Simulation summary

CrRe13B6 [P3m1] was studied in DFT (PBE), where its maximum spin magnetic moment on a single atom equals 0.020 Bohr magnetons.

A 2D form of ordered ZrS1.25Se0.75 was studied in DFT (PBEsol), where its valence band maximum below the vacuum level equals 5.92 eV.